Computed values

PBEsol gives Cd substituting for In in Y2InN3 (I4/mmm) (1 in 5) (remark: doubtful: the moment doesn't fit the electron count, so bands are partly filled on this k-mesh) a total spin magnetic moment of the cell of 0.555 μB and a maximum atom-resolved spin moment of 0.045 μB.

PBE+D3(BJ) predicts that neutral antisite Se on the Sb sublattice (6-fold site) in Sb2Se3 (Pnma) (40-site supercell) (remark: doubtful) has a total spin magnetic moment of the cell of 0.428 μB and a maximum atom-resolved spin moment of 0.095 μB.

PBE gives a P-for-S substitution in a sheet of ordered GeS0.5Se0.5 (-1.2% in-plane biaxial strain, 12.5% P doping) (remark: doubtful) a total spin magnetic moment of the cell of 0.499 μB and a maximum atom-resolved spin moment of 0.043 μB.

PBE predicts that a neutral Zn vacancy (site 3 of 4) in 8H-ZnS (P63mc) (48-atom cell) (remark: doubtful: the moment doesn't fit the electron count, so bands are partly filled on this k-mesh) has a total spin magnetic moment of the cell of 0.860 μB and a maximum atom-resolved spin moment of 0.167 μB.